1. Fe2TcAl [Fm-3m]: r²SCAN, by a search for non-collinear orders net magnetisation with non-collinear spins allowed 0.00 μB per formula unit
2. double perovskite Ba2MnMoO6 [Fm-3m]: r²SCAN+U, by a search for non-collinear orders net magnetisation with non-collinear spins allowed 0.00 μB per formula unit
3. RbLi2FeO3 [Cmcm]: r²SCAN+U, by a search for non-collinear orders net magnetisation with non-collinear spins allowed 0.00 μB per formula unit
4. HoFeO3 [Pnma]: r²SCAN, by a search for non-collinear orders (remark: 4f moments left out) net magnetisation with non-collinear spins allowed 0.00 μB per formula unit
5. ZnFeSi2O6 [C2/c]: r²SCAN+U, by a search for non-collinear orders net magnetisation with non-collinear spins allowed 0.00 μB per formula unit
6. Ca3Mo2O7 [Cc]: r²SCAN+U, by a search for non-collinear orders net magnetisation with non-collinear spins allowed 0.00 μB per formula unit
7. MgMnN2 [R-3m]: r²SCAN, by a search for non-collinear orders net magnetisation with non-collinear spins allowed 0.00 μB per formula unit
8. KNa2FeO3 [Pnma]: r²SCAN+U, by a search for non-collinear orders net magnetisation with non-collinear spins allowed 0.00 μB per formula unit
9. YMoO3 [Pnma]: r²SCAN+U, by a search for non-collinear orders net magnetisation with non-collinear spins allowed 0.00 μB per formula unit